Simulation summary

IrNaSnTi (#216) / r²SCAN / strong-absorption onset (α = 10 μm⁻¹) 1.708 eV / reflectance R at λ = 589 nm 59.80 % / n(589 nm) 5.980 / extinction coefficient at 589 nm 3.284 / n(193 nm) 1.867 / extinction coefficient at 193 nm 2.146
H4KNa3S4 (#1) / DD-r2SCANH / strong-absorption onset (α = 10 μm⁻¹) 6.877 eV / reflectance R at λ = 589 nm 4.789 % / n(589 nm) 1.560 / extinction coefficient at 589 nm 0.000 / n(193 nm) 1.875 / extinction coefficient at 193 nm 0.129
Cs2Rb4Au6Sb3As (Pm) / PBEsol / strong-absorption onset (α = 10 μm⁻¹) 1.689 eV / reflectance R at λ = 589 nm 43.38 % / n(589 nm) 3.954 / extinction coefficient at 589 nm 1.841 / n(193 nm) 1.218 / extinction coefficient at 193 nm 1.326
rock-salt cadmium sulfide / r²SCAN / strong-absorption onset (α = 10 μm⁻¹) 2.978 eV / reflectance R at λ = 589 nm 26.18 % / n(589 nm) 3.096 / extinction coefficient at 589 nm 0.001 / n(193 nm) 1.600 / extinction coefficient at 193 nm 1.904 [observed: CdS (wurtzite, P63mc): refractive index 2.529]